First-principles data

According to ωB97M-V/SMD//B3LYP-D4, the third transition state in the aqueous cleavage of the Si-Ge bond of Si(OH)F2-GeH3 (a cluster model of SiGe) by F⁻ (3 further explicit waters, etchant at 1 mol/L, associative path; at this point: H transfer) has a central Si atomic charge (IAO) of 2.10 e and a q_IAO(leaving Ge) of -0.40 e.

According to ωB97M-V/SMD//B3LYP-D4, the second intermediate of Si–Si bond scission in Si(SiH3)F2–SiH3 (Si cluster model) by aqueous F⁻ (2 further explicit waters, etchant at 1 mol/L, associative path; at this point: with the bond broken and a new group on the center) has a central Si atomic charge (IAO) of 1.64 e, a q_IAO(leaving Si) of -0.28 e and a new-bond Si–O Wiberg index of 0.37.

According to ωB97M-V/SMD//B3LYP-D4, the third transition state in the aqueous cleavage of the Si-H bond of Si(CH3)3-H (a cluster model of hydrogen-rich SiC or SiCO) by OH⁻ (3 further explicit waters, etchant at 1 mol/L, associative path; at this point: H transfer) has a central Si atomic charge (IAO) of 1.57 e and a q_IAO(leaving H) of -0.53 e.

According to ωB97M-V/SMD//B3LYP-D4, the third transition state for cleavage of the Si–Ge bond in the SiGe cluster model Si(SiH3)2(OH)-GeH3 by OH⁻ in aqueous solution (3 further explicit waters, etchant at 1 mol/L, associative path; at this point: H transfer) has a central Si atomic charge (IAO) of 1.08 e and a q_IAO(leaving Ge) of -0.07 e.